Ru2P (Pnma), r2SCAN-relaxed structure, b < a < c by PBEsol + Boltzmann transport with a constant relaxation time (remark: the same calculation in r2SCAN missed its lab check on Hall coefficients for a constant mean free path; a component's sign depends on the scattering that is assumed) -> ordinary Hall coefficient R0 at 295 K in a weak field parallel to a (negative for electron-like carriers) -3.93 ×10⁻¹⁰ m³/C, ordinary low-field Hall coefficient RH for B ∥ b at 295 K (negative for electrons) -9.99 ×10⁻¹⁰ m³/C, ordinary weak-field Hall coefficient at 295 K with the field along the c axis (negative for electron-like carriers) -3.43 ×10⁻¹⁰ m³/C, ordinary RH at 295 K (low-field limit, directional average, negative if electron-like) -5.79 ×10⁻¹⁰ m³/C
YCu4In (F-43m), structure optimized with r2SCAN by r2SCAN + Boltzmann transport with a constant mean free path (remark: this method missed its lab check; its Fermi surface is small, so slight doping could change this greatly; the bands' parts of the mean Hall coefficient nearly cancel, so unequal scattering could change even its sign) -> ordinary low-field Hall coefficient RH at 295 K (negative for electrons) -0.515 ×10⁻¹⁰ m³/C
Hf2Ni2Sn (P4/mbm), r2SCAN structure by r2SCAN + Boltzmann transport with a constant relaxation time (remark: this method missed its lab check on Hall coefficients for a constant mean free path; so anisotropic that a polycrystal's value can lie far from the mean) -> ordinary Hall coefficient R0 at 295 K in a weak field parallel to a (negative for electron-like carriers) 1.28 ×10⁻¹⁰ m³/C, ordinary weak-field Hall coefficient at 295 K with the field along the c axis (negative for electron-like carriers) 3.92 ×10⁻¹⁰ m³/C, ordinary RH at 295 K (low-field limit, directional average, negative if electron-like) 2.16 ×10⁻¹⁰ m³/C
SrMg (Pm-3m), structure optimized with r2SCAN by LAK + Boltzmann transport with a constant relaxation time (remark: the same calculation in r2SCAN missed its lab check on Hall coefficients for a constant mean free path) -> ordinary low-field Hall coefficient RH at 295 K (negative for electrons) 0.930 ×10⁻¹⁰ m³/C
ScCd3 (P63/mmc), r2SCAN structure by HSE06 + Boltzmann transport with a constant mean free path (remark: the same calculation in r2SCAN missed its lab check; the mean Hall coefficient's sign depends on the scattering that is assumed) -> ordinary Hall coefficient R0 at 295 K in a weak field parallel to a (negative for electron-like carriers) -1.66 ×10⁻¹⁰ m³/C, ordinary weak-field Hall coefficient at 295 K with the field along the c axis (negative for electron-like carriers) 6.66 ×10⁻¹⁰ m³/C, ordinary RH at 295 K (low-field limit, directional average, negative if electron-like) 1.11 ×10⁻¹⁰ m³/C
Ta5Ge3 (I4/mcm), r2SCAN structure by LAK + Boltzmann transport with a constant relaxation time (remark: the same calculation in r2SCAN missed its lab check on Hall coefficients for a constant mean free path; the mean Hall coefficient's sign depends on the scattering that is assumed) -> ordinary Hall coefficient R0 at 295 K in a weak field parallel to a (negative for electron-like carriers) -6.51 ×10⁻¹⁰ m³/C, ordinary weak-field Hall coefficient at 295 K with the field along the c axis (negative for electron-like carriers) 18.9 ×10⁻¹⁰ m³/C, ordinary RH at 295 K (low-field limit, directional average, negative if electron-like) 1.95 ×10⁻¹⁰ m³/C
Heusler ScCu2Ga, structure optimized with r2SCAN by LAK + Boltzmann transport with a constant mean free path (remark: the same calculation in r2SCAN missed its lab check) -> ordinary low-field Hall coefficient RH at 295 K (negative for electrons) 2.72 ×10⁻¹⁰ m³/C
Zr5Pb3Sn (P63/mcm), structure optimized with r2SCAN by r2SCAN + Boltzmann transport with a constant mean free path (remark: this method missed its lab check; the bands' parts of the mean Hall coefficient nearly cancel, so unequal scattering could change even its sign; so anisotropic that a polycrystal's value can lie far from the mean) -> ordinary Hall coefficient R0 at 295 K in a weak field parallel to a (negative for electron-like carriers) -0.237 ×10⁻¹⁰ m³/C, ordinary weak-field Hall coefficient at 295 K with the field along the c axis (negative for electron-like carriers) 7.95 ×10⁻¹⁰ m³/C, ordinary RH at 295 K (low-field limit, directional average, negative if electron-like) 2.49 ×10⁻¹⁰ m³/C